DFT results

When TlCu3S2 (P-3m1) (temperature: 900, bands: hse06, carriers: holes, doping: 19) is calculated with derived from AMSET without the carriers' screening of phonons (r2SCAN's bands fitted to HSE06's, with spin-orbit coupling), and from the phonons' Boltzmann equation (r2SCAN), the peak p-type ZT at 900 K with the lattice thermal conductivity scaled from 300 K is 1.63.

We ran derived from AMSET without the carriers' screening of phonons (r2SCAN's bands fitted to HSE06's, with spin-orbit coupling), and from the phonons' Boltzmann equation (r2SCAN) on AgInTeSe (I212121) (temperature: 300) and found that its peak p-type ZT at 900 K with the lattice thermal conductivity scaled from 300 K is 2.00.

We ran derived from AMSET without the carriers' screening of phonons (r2SCAN's bands fitted to HSE06's, with spin-orbit coupling), and from the phonons' Boltzmann equation (r2SCAN) on cubic BaSnO3 (Pm-3m) and found that its peak p-type ZT at 900 K with the lattice thermal conductivity scaled from 300 K is 0.21.

When ScGeSbTe4 (Pnma) (temperature: 900, bands: hse06, carriers: holes, doping: 19) is calculated with derived from AMSET without the carriers' screening of phonons (r2SCAN's bands fitted to HSE06's, with spin-orbit coupling), and from the phonons' Boltzmann equation (r2SCAN), the peak p-type ZT at 900 K with the lattice thermal conductivity scaled from 300 K is 1.51.

We ran derived from AMSET without the carriers' screening of phonons (r2SCAN's bands fitted to HSE06's, with spin-orbit coupling), and from the phonons' Boltzmann equation (r2SCAN) on Cu2SiO3 (Cmc21) and found that its peak p-type ZT at 900 K with the lattice thermal conductivity scaled from 300 K is 0.32.

We ran derived from AMSET without the carriers' screening of phonons (r2SCAN's bands fitted to HSE06's, with spin-orbit coupling), and from the phonons' Boltzmann equation (r2SCAN) on Na3HTe (Pnma) and found that its peak p-type ZT at 900 K with the lattice thermal conductivity scaled from 300 K is 0.28.

We ran derived from AMSET without the carriers' screening of phonons (r2SCAN's bands fitted to HSE06's, with spin-orbit coupling), and from the phonons' Boltzmann equation (r2SCAN+rVV10) on Pt2SnSiSe2 (R3) (temperature: 300) and found that its peak p-type ZT at 900 K with the lattice thermal conductivity scaled from 300 K is 0.95.

We ran derived from AMSET without the carriers' screening of phonons (r2SCAN's bands fitted to HSE06's, with spin-orbit coupling), and from the phonons' Boltzmann equation (r2SCAN) on La3Au3BiSb3 (C2) and found that its peak p-type ZT at 900 K with the lattice thermal conductivity scaled from 300 K is 2.53.

When LiZr3Co3SnBi2 (P3m1) (temperature: 300) is calculated with derived from AMSET without the carriers' screening of phonons (r2SCAN's bands fitted to HSE06's, with spin-orbit coupling), and from the phonons' Boltzmann equation (r2SCAN+rVV10), the peak p-type ZT at 900 K with the lattice thermal conductivity scaled from 300 K is 0.57.

We ran derived from AMSET without the carriers' screening of phonons (r2SCAN's bands fitted to HSE06's, with spin-orbit coupling), and from the phonons' Boltzmann equation (r2SCAN) on Ag2BeGeO4 (I-4) and found that its peak p-type ZT at 900 K with the lattice thermal conductivity scaled from 300 K is 0.29.

When Cu2HfSe3 (C2/m) (temperature: 300) is calculated with derived from AMSET without the carriers' screening of phonons (r2SCAN's bands fitted to HSE06's, with spin-orbit coupling), and from the phonons' Boltzmann equation (r2SCAN), the peak p-type ZT at 900 K with the lattice thermal conductivity scaled from 300 K is 1.27.

When Mg2HgTe3 (I-4m2) (temperature: 300) is calculated with derived from AMSET without the carriers' screening of phonons (r2SCAN's bands fitted to HSE06's, with spin-orbit coupling), and from the phonons' Boltzmann equation (r2SCAN), the peak p-type ZT at 900 K with the lattice thermal conductivity scaled from 300 K is 0.96.